When an O atom (bonded to 2 In and 1 Zn; 3.85 Å from the defect) at an O vacancy (charge +2; the missing O was bonded to 3 In and 1 Ga; nearest metals In at 2.1 Å, Ga at 2.3 Å, In at 2.5 Å, In at 3.0 Å and Ga at 3.3 Å) in amorphous form of InGaZnO4 is calculated with r²SCAN (remark: such values missed their lab check; a learned potential made the glass; includes a lasting rearrangement of the glass), the ¹⁷O NMR quadrupolar coupling parameter C_Q is 5.36 MHz and the EFG asymmetry parameter η is 0.65.